{"compound": "the gas-phase ion-pair formation e⁻ + InCl(NMe3) → In(NMe3)⁺ + Cl⁻ + e⁻", "method": "PBE0-D3(BJ)//ωB97X-D3(BJ)", "remark": "not checked against measurements", "thermochemical threshold at 0 K [eV]": 5.79}
{"compound": "polar orthorhombic ZrO2 (space group 29) with cation-site La at 6.25% and compensating O vacancies on 1.56% of the O sublattice", "system": "ε_biax = -1%, (001) film, one Zr30La2O63 SQS, monodomain, axes: 1 long, 3 along P (P = 0 in fluorite)", "method": "DFT (r2SCAN)", "remark": "not checked against measurements", "piezoelectric strain coefficient d33,f of a clamped thin film, normal to the film plane [pm/V]": -3.29}